## B2 RuAl (Pm-3m), Mg substituting for Al, 1 in 16
DFT-PBEsol results
density of electronic states g(E) within roughly 0.4 eV on either side of the Fermi level: 0.804 states/eV per atom

## IrB (P63/mmc), neutral H interstitial, 32-atom cell
DFT-r2SCAN results
density of electronic states g(E) within roughly 0.4 eV on either side of the Fermi level: 0.173 states/eV per atom

## SnSi₇C₂Ge₆ (#44), Oᵢ⁰ defect, 32-atom host supercell
DFT-r2SCAN results
density of electronic states g(E) within roughly 0.4 eV on either side of the Fermi level: 0.147 states/eV per atom

## Hf5Si3 (P63/mcm), Ga substituting for Si, 1 in 12
HSEsol results
density of electronic states g(E) within roughly 0.4 eV on either side of the Fermi level: 0.342 states/eV per atom

## La₄Sb₃O₄ (#5)
DFT-HSE06 results
density of electronic states g(E) within roughly 0.4 eV on either side of the Fermi level: 0.134 states/eV per atom

## Y3IrPd2Al3 (P31m), neutral Al-on-Y antisite, 27-atom cell
rev-vdW-DF2 results
density of electronic states g(E) within roughly 0.4 eV on either side of the Fermi level: 0.649 states/eV per atom

## Cu6ZnO8 (Fm-3m), Al substituting for Zn, 1 in 4
N12 results
density of electronic states g(E) within roughly 0.4 eV on either side of the Fermi level: 0.465 states/eV per atom

## BaBi₄O₆Br₂ (#139), Va(Bi)⁰ defect (site 2 of 2), 26-atom host supercell
HISS results
density of electronic states g(E) within roughly 0.4 eV on either side of the Fermi level: 0.107 states/eV per atom

## Nb₂CSi (#194), Nb-site vanadium, sublattice concentration 1/16
DFT-HSE06 results
density of electronic states g(E) within roughly 0.4 eV on either side of the Fermi level: 0.295 states/eV per atom

## molybdenum nickel boride MoNiB₂ (#62)
DFT-PBEsol results
density of electronic states g(E) within roughly 0.4 eV on either side of the Fermi level: 0.285 states/eV per atom

## cobalt zirconium silicide Co₆ZrSi₄ (#187), Si(Co)⁰ defect (12-fold site), 33-atom host supercell
DFT (LDA) results
density of electronic states g(E) within roughly 0.4 eV on either side of the Fermi level: 0.630 states/eV per atom

## Pd₁₂In₃Sn intermetallic (#123), Ge(In) defect (site 1 of 2), sublattice concentration 1/6
DFT-r2SCAN results
density of electronic states g(E) within roughly 0.4 eV on either side of the Fermi level: 0.639 states/eV per atom